Computed values

[DFT-PBE] wurtzite zinc telluride (space group P63mc), (10-10) face, 15.1 Å thick film: nearest-neighbor distance averaged over all atoms = 2.636 angstrom, slab thickness between the outermost nuclei = 13.03 angstrom, smallest interatomic separation = 2.551 angstrom
[DFT-r2SCAN] tetragonal LaOBiTe2 (space group P4/nmm), (110) face, 8.5 Å thick film: nearest-neighbor distance averaged over all atoms = 2.635 angstrom, slab thickness between the outermost nuclei = 7.034 angstrom, smallest interatomic separation = 2.258 angstrom
[DFT-PBE] alpha-hafnium, (11-20) face, 8.0 Å thick film: nearest-neighbor distance averaged over all atoms = 3.017 angstrom, slab thickness between the outermost nuclei = 6.112 angstrom, smallest interatomic separation = 3.006 angstrom
[DFT-PBEsol] orthorhombic Ba2CuO3 (space group Immm), (001) face, 12.9 Å thick film: nearest-neighbor distance averaged over all atoms = 2.181 angstrom, slab thickness between the outermost nuclei = 10.29 angstrom, smallest interatomic separation = 1.890 angstrom
[DFT-PBEsol] wurtzite mercuric telluride, (10-10) face, 4.0 Å thick film: nearest-neighbor distance averaged over all atoms = 2.753 angstrom, slab thickness between the outermost nuclei = 2.087 angstrom, smallest interatomic separation = 2.753 angstrom
[DFT-r2SCAN] trigonal SnGe2SeTe2 (space group P3m1), (11-20) face, 8.4 Å thick film: nearest-neighbor distance averaged over all atoms = 2.716 angstrom, slab thickness between the outermost nuclei = 6.397 angstrom, smallest interatomic separation = 2.638 angstrom
[DFT-PBE] trigonal Nb2WCN2 (space group P3m1), (11-20) face, 8.8 Å thick film: nearest-neighbor distance averaged over all atoms = 2.136 angstrom, slab thickness between the outermost nuclei = 7.305 angstrom, smallest interatomic separation = 2.021 angstrom
[DFT-PBE] RuCoNiGe6 (space group P3m1), (11-20) surface, 6.1 Å film: nearest-neighbor distance averaged over all atoms = 2.432 angstrom, slab thickness between the outermost nuclei = 4.260 angstrom, smallest interatomic separation = 2.366 angstrom